Within HSE06 on r2SCAN+rVV10 geometries, zinc blende GaN with Li on 4.17% of the cation sites and P on 4.17% of the cation sites (stress-free, one quasi-random Ga44Li2P2N48 cell) (remark: not checked against measurements) is found to have a highest filled level relative to the wurtzite phase's (aligned at the anions) of 1.07 eV and a lowest empty level relative to the wurtzite phase's (aligned at the anions) of -0.20 eV.
rock salt GaN with Be on 16.7% of the cation sites and Ti on 16.7% of the cation sites (stress-free, one quasi-random Ga32Be8Ti8N48 cell) was studied in HSE06 on r2SCAN+rVV10 geometries (remark: not checked against measurements), where its highest filled level relative to the wurtzite phase's (aligned at the anions) equals -0.03 eV and its lowest empty level relative to the wurtzite phase's (aligned at the anions) equals -0.19 eV.
Within HSE06 on r2SCAN+rVV10 geometries, rock-salt Zn0.67Mg0.33O doped with 4.17 at.% Ca (cation basis) (zero stress, one Zn30Mg16Ca2O48 special quasirandom structure (SQS)) (remark: not checked against measurements) is found to have a highest filled level relative to the wurtzite phase's (aligned at the anions) of 0.40 eV and a lowest empty level relative to the wurtzite phase's (aligned at the anions) of 0.55 eV.
Within HSE06 on r2SCAN+rVV10 geometries, rs-Al0.67Sc0.33N with 4.17 cation% Mg and 4.17 cation% Hf (zero stress, one Al28Sc16Hf2Mg2N48 special quasirandom structure (SQS)) (remark: not checked against measurements) is found to have a highest filled level relative to the wurtzite phase's (aligned at the anions) of 1.01 eV and a lowest empty level relative to the wurtzite phase's (aligned at the anions) of -0.87 eV.
zinc blende AlN co-doped with 12.5% Be and 12.5% Hf on the cation sites (zero stress, one Al36Be6Hf6N48 special quasirandom structure (SQS)) was studied in HSE06 on r2SCAN+rVV10 geometries (remark: not checked against measurements), where its highest filled level relative to the wurtzite phase's (aligned at the anions) equals -0.39 eV and its lowest empty level relative to the wurtzite phase's (aligned at the anions) equals -0.38 eV.
Si/C co-doped Al0.75Sc0.25N (2.08% Si on metal sites, 2.08% C on anion sites) constrained to the flat-layered hexagonal geometry (zero stress, one Al35Sc12SiCN47 special quasirandom structure (SQS)) was studied in HSE06 on r2SCAN+rVV10 geometries (remark: not checked against measurements), where its highest filled level relative to the wurtzite phase's (aligned at the anions) equals 0.84 eV and its lowest empty level relative to the wurtzite phase's (aligned at the anions) equals -0.33 eV.
rs-GaN with 4.17 cation% Li and 8.33 cation% Si (zero stress, one Ga42Si4Li2N48 special quasirandom structure (SQS)) was studied in HSE06 on r2SCAN+rVV10 geometries (remark: not checked against measurements), where its highest filled level relative to the wurtzite phase's (aligned at the anions) equals -0.35 eV and its lowest empty level relative to the wurtzite phase's (aligned at the anions) equals -1.22 eV.
Within HSE06 on r2SCAN+rVV10 geometries, layered hexagonal (held flat) GaN with As on 2.08% of the anion sites (stress-free, Ga48N47As cell) (remark: not checked against measurements) is found to have a highest filled level relative to the wurtzite phase's (aligned at the anions) of 0.22 eV and a lowest empty level relative to the wurtzite phase's (aligned at the anions) of -0.05 eV.